* cobalt at the Σ19 (331)[1-10] symmetric tilt grain boundary in fcc copper, on Cu sites, solute coverage 3.59 atoms/nm²: LDA + Landauer transport (remark: the same calculation in r2SCAN missed its lab check on pure metals' clean boundaries; the solute hardly binds there; the solute's site lies off the boundary plane; what a magnetic solute adds depends strongly on the functional; may not be converged) specific resistance of one spin channel alone (spin up) 0.515 fΩ m², specific resistance of one spin channel alone (spin down) 1.17 fΩ m²